formula, space group, method, result
Ag6PtCl12, R-3, r2SCAN+rVV10, partial DOS of Ag 4d states at EF per eV and Ag atom 0.58; partial DOS of Pt 5d states at EF per eV and Pt atom 0.12; partial DOS of Cl 3p states at EF per eV and Cl atom 0.39
Zr₅Ti₇O₂₄, No. 7, DFT-r2SCAN, ⟨V_Bader⟩(Zr) 9.9 Å^3; ⟨V_Bader⟩(Ti) 6.9 Å^3; ⟨V_Bader⟩(O) 12.0 Å^3
KInS2, C2/c, r2SCAN+SOC, spin splitting of the valence band 0.00 meV; k-linear spin-splitting coefficient of the valence band 0.00 eV Å; SOC-induced conduction-band spin splitting 0.00 meV; k-linear conduction-band spin-splitting coefficient 0.00 eV Å
Sr₂Pd₅As₄, No. 69, DFT-r2SCAN, volume per atom 21 Å³ per atom